First-principles data

| crystal | space group | functional | remark | result | experimental value |
|---|---|---|---|---|---|
| monoclinic C₁₄H₁₂MnN₆O₆ | P2₁/c | r2SCAN+rVV10 | - | μ_0M_s 0.16 T | - |
| cubic Ni1 Sn1 Zn1 | F4̄3m | r²SCAN | - | volume per atom 16.9 Å^3/atom | - |
| monoclinic F4 In1 Tl1 | C2/c | r²SCAN | - | mn* at 6° to the bc-plane normal 0.53 m₀; me* at 6° from c 0.60 m₀; electron effective mass along [010] 0.61 m₀ | - |
| hexagonal In1 Se2 Ti1 | P6̄m2 | r²SCAN | - | DOS at the Fermi level 0.51 per eV per atom | - |
| Zr3Co2Au3 | P-62m | r²SCAN | - | R(450 nm) 53 %; R(550 nm) 50 %; R(633 nm) 56 %; R(650 nm) 58 % | - |
| Pd2AuIn | Fm-3m | r²SCAN | - | palladium 4d occupation number per atom 9.4; barycentre of the filled part of the Pd 4d band referenced to the Fermi energy -2.86 eV; gold 5d occupation number per atom 9.7; barycentre of the filled part of the Au 5d band referenced to the Fermi energy -4.45 eV; indium 5s occupation number per atom 1.2; barycentre of the filled part of the In 5s band referenced to the Fermi energy -6.32 eV | - |
| orthorhombic Cs1 Mn1 S3 Sc1 | Cmcm | r2SCAN+rVV10 | - | E_form -1.75 eV atom⁻¹ | - |
| Sc3Fe | Cmcm | r²SCAN | metallic, and in good metals electrons carry most of the heat | Pugh ratio (K/G) 1.72; longitudinal wave velocity 5.33 km/s; shear sound velocity 3.05 km/s; Debye sound velocity vD 3.39 km/s; Debye temperature 367 K; lower limit of lattice thermal conductivity 0.84 W/m·K | Fe0.25Sc0.75 (alloy, amorphous): Debye temperature 276 K (film, 298 K, Fe-projected, from Lamb-Mössbauer f-factor at room temperature, NRIXS) |
| tetragonal Ag3 F10 Fr4 | I4/mmm | r²SCAN | - | average Bader charge of Fr 0.94 e; average Bader charge of Ag 1.20 e; average Bader charge of F -0.74 e | - |
| RbAgS | Cmcm | r2SCAN+rVV10 | - | energy separation between the two highest valence bands 0.32 eV | - |
| trigonal Cs1 I6 Sc1 V1 | P312 | r2SCAN+U+rVV10 | - | average vanadium spin moment with its induced spin polarisation included 3 μ_B | - |
| monoclinic C₁₂H₁₅Cl₂O₄P | P2₁ | r2SCAN with spin–orbit coupling | - | VB spin splitting 1 meV; conduction-electron spin splitting 1 meV | - |
| Ta5Nb4W | P4/mmm | r²SCAN | - | absorptive part of the interband relative permittivity at 3 eV 18; absorptive part of the interband relative permittivity at 5 eV 23 | - |
| Sr2ZnGa3 | Cm | r²SCAN | - | nearest-neighbour Zn–Ga distance 2.66 Å; shortest Ga–Ga bond length 2.70 Å; nearest-neighbour Sr–Ga distance 3.17 Å | - |
| Hf2IrAu3 | P4mm | r²SCAN | - | ratio of absorption cross-section to particle volume for a small sphere suspended in water at wavelengths of 400 to 700 nm 7.9 μm²/μm³; ratio of absorption cross-section to particle volume for a small sphere suspended in water at wavelengths of 700 to 1350 nm 5.3 μm²/μm³ | - |
| Na2ZnMnO4 | P2/m | r2SCAN+U | - | mean Bader atomic volume of sodium 7.6 Å^3; mean Bader atomic volume of zinc 8.8 Å^3; mean Bader atomic volume of manganese 7.0 Å^3; mean Bader atomic volume of oxygen 12.8 Å^3 | - |
| orthorhombic Ga1 Rh1 Ti6 | Amm2 | r²SCAN | - | K0 129 GPa | - |
| orthorhombic Mg5 Pt1 | Pmma | r²SCAN | - | absorptive part of the interband relative permittivity at 0.5 eV 103; absorptive part of the interband relative permittivity at 0.75 eV 78; absorptive part of the interband relative permittivity at 1 eV 54; absorptive part of the interband relative permittivity at 1.25 eV 32; absorptive part of the interband relative permittivity at 1.5 eV 21; absorptive part of the interband relative permittivity at 2 eV 8.7 | - |
| monoclinic Ce1 I4 Sr1 | C2/c | r2SCAN+U | - | net magnetization 0.00 μB/atom | - |
| tetragonal Au1 Cd2 Ga1 Te4 | I4̄2m | HSE06 | - | calculated direct gap Eg^dir 0.88 eV; calculated band-gap energy (incl. SOC) 0.65 eV; calculated Eg^dir (with SOC) 0.65 eV | - |
| triclinic F16 Sb2 Xe1 | P1̄ | r2SCAN+rVV10 | - | E_form -1.86 eV atom⁻¹ | - |
| Ir2SnSi2 | I4/mmm | r²SCAN | - | ratio of absorption cross-section to particle volume for a small sphere suspended in water at wavelengths of 400 to 700 nm 17 μm²/μm³; ratio of absorption cross-section to particle volume for a small sphere suspended in water at wavelengths of 700 to 1350 nm 5.3 μm²/μm³ | - |
| orthorhombic Ga6 Ni1 Ru5 | Immm | r²SCAN | - | real relative permittivity (n² − k²) at 633 nm 3.5; ε2 at 633 nm 13 | - |
| tetragonal Bi3 F1 Sr5 | I4/mcm | r2SCAN+rVV10 | - | nearest-neighbour Sr–F distance 2.48 Å; nearest-neighbour Sr–Bi distance 3.28 Å | - |
| tetragonal Ag1 Ca2 Si3 Zn4 | P4̄m2 | r²SCAN | - | bare conduction-electron plasma energy Ep 4.47 eV; smallest principal value of unscreened ħω_p 2.60 eV; lowest plasmon excitation energy 13.72 eV; fraction of incident sunlight absorbed by an opaque specimen 47 %; T_vis of a 10 nm film 26 %; width of the hyperbolic region 0.30 eV | - |
| cubic B1 Mn2 Pt6 | Fm3̄m | r²SCAN | - | Mn-site Vzz 0.00 ×10²¹ V/m²; B-site Vzz 0.00 ×10²¹ V/m² | - |
| orthorhombic Rh5 Y2 Zn5 | Pmmm | r²SCAN | - | yttrium 4d occupation number per atom 2.1; barycentre of the filled part of the Y 4d band referenced to the Fermi energy -2.51 eV; rhodium 4d occupation number per atom 8.6; barycentre of the filled part of the Rh 4d band referenced to the Fermi energy -2.21 eV; zinc 3d occupation number per atom 9.9; barycentre of the filled part of the Zn 3d band referenced to the Fermi energy -7.27 eV | - |
| hexagonal Al3 Ni2 Sc1 | P6/mmm | r²SCAN | - | DOS at the Fermi level 0.40 per eV per atom | - |
| monoclinic Mn1 O6 Sr2 Ta1 | P2₁/c | r2SCAN+U | - | mean Bader atomic volume of strontium 15.8 Å^3; mean Bader atomic volume of manganese 7.7 Å^3; mean Bader atomic volume of tantalum 8.8 Å^3; mean Bader atomic volume of oxygen 12.9 Å^3 | - |
| tetragonal Au1 Ba1 Sn2 Zn1 | I4̄m2 | r²SCAN | - | mean Bader atomic volume of barium 27.8 Å^3; mean Bader atomic volume of gold 28.0 Å^3; mean Bader atomic volume of zinc 19.4 Å^3; mean Bader atomic volume of tin 28.1 Å^3 | - |
| tetragonal Tb5 Tl3 | I4/mcm | r²SCAN | - | R(450 nm) 34 %; R(550 nm) 38 %; R(633 nm) 51 %; R(650 nm) 53 % | - |
| Sr2BiSbSe5 | Cmc21 | r2SCAN+rVV10 | - | E_form -1.18 eV atom⁻¹ | - |